formula & symmetry & method & remark & formation energy from the elements [eV/atom] \\
\hline
rhombohedral Sc$_{4}$S & No. 166 & DFT (PBEsol) & - & -0.74 \\
monoclinic ordered NaBa$_{0.5}$Sr$_{0.5}$BO$_{3}$ & No. 8 & SevenNet-l3i5 (machine-learned potential) & - & -2.53 \\
monoclinic La$_{4}$Pd$_{4}$Zn$_{3}$Sn & No. 6 & DFT (PBEsol) & - & -0.74 \\
AuCu2In4 & C2/m & mBEEF & doubtful: it includes the strain energy of another functional's geometry & -0.16 \\
Ta2VN3 & R32 & LAK & - & -1.25 \\
monoclinic ordered SrNa$_{2}$Se$_{1.5}$S$_{0.5}$ & No. 8 & SevenNet-0 (machine-learned potential) & - & -1.47 \\
tetragonal ordered Hf$_{2}$Ge$_{0.5}$Si$_{0.5}$ & No. 97 & DFT (PBEsol) & - & -0.75 \\
tetragonal BaSr$_{2}$In$_{3}$ & No. 123 & PET-OMat-S (machine-learned potential) & doubtful: it relaxed to a cell whose proportions differ from the given one's by over 8% & -0.43 \\
monoclinic Ga$_{6}$S$_{6}$TeSe$_{2}$ & No. 12 & rev-vdW-DF2 & - & -0.52 \\
ZrFe3B2 & P6/mmm & RPA@PBEsol & doubtful: it includes the strain energy of another functional's geometry & -0.39 \\
tetragonal MgCuAgI$_{4}$ & No. 82 & r2SCAN+D3(BJ) & doubtful: it includes the strain energy of another functional's geometry & -0.81 \\
YSc4 & I4/mmm & PET-OMAD-S (machine-learned potential) & - & 0.06 \\
orthorhombic ordered In$_{0.2}$Ga$_{0.6}$Al$_{0.2}$P$_{0.6}$As$_{0.4}$ & No. 21 & r2SCAN+D3(BJ) & doubtful: it includes the strain energy of another functional's geometry & -0.47 \\
SrLaAgS2Te & Cmcm & PET-OMat-S (machine-learned potential) & - & -1.51 \\
MgSn5Te6 & C2/m & PET-OMAD-S (machine-learned potential) & - & -0.38 \\
Nb2Pt3 & Immm & vdW-DF3-opt1 & doubtful: it includes the strain energy of another functional's geometry & -0.68 \\
orthorhombic Ta$_{2}$InSe$_{2}$S$_{2}$ & No. 44 & TM & doubtful: it includes the strain energy of another functional's geometry & -0.90 \\
monoclinic HfPtS$_{4}$ & No. 12 & rev-vdW-DF2 & - & -1.08 \\
Ti3Pd4 & I4/mmm & PET-OMAD-S (machine-learned potential) & - & -0.59 \\
tetragonal Cs$_{4}$Sn$_{3}$PbBr$_{12}$ & No. 87 & MACE-MPA-0 (machine-learned potential) & - & -1.41 \\
HfTiIrAl8 & I4/mmm & hybrid DFT (HSE06) & - & -0.55 \\
Sc6As2PSb2Bi & C2/m & SCAN & doubtful: it includes the strain energy of another functional's geometry & -1.26 \\
rhombohedral Mg$_{3}$Ni$_{2}$In$_{2}$ & No. 166 & r2SCAN+rVV10 & doubtful: it includes the strain energy of another functional's geometry & -0.18 \\
monoclinic Ni$_{2}$CuTe$_{2}$S$_{4}$ & No. 8 & MACE-MPA-0 (machine-learned potential) & doubtful: it includes the strain energy of another functional's geometry & -0.11 \\
monoclinic ordered H$_{3}$In$_{0.5}$Ga$_{0.5}$NF$_{3}$ & No. 8 & DFT (r2SCAN) & - & -1.69 \\
hexagonal ScAgGe & No. 189 & DFT (PBEsol) & - & -0.64 \\
Cd3Hg2SeTe4 & Imm2 & r2SCAN+D3(BJ) & - & -0.40 \\
monoclinic TaNbS$_{5}$ & No. 5 & PET-OMAD-S (machine-learned potential) & - & -0.77 \\
tetragonal HfZr$_{6}$N$_{7}$ & No. 139 & optB88-vdW & doubtful: it includes the strain energy of another functional's geometry & -1.98 \\
monoclinic Ag$_{3}$Hg$_{2}$In$_{3}$Te$_{4}$Se$_{4}$ & No. 3 & DFT (PBEsol) & - & -0.25 \\
triclinic Cd$_{2}$ZnHg$_{3}$S$_{5}$Te & No. 1 & hybrid DFT (HSE06) & - & -0.48 \\
cubic Li$_{4}$V$_{4}$Os$_{4}$SnPb$_{3}$ & No. 215 & SOGGA & - & 0.08 \\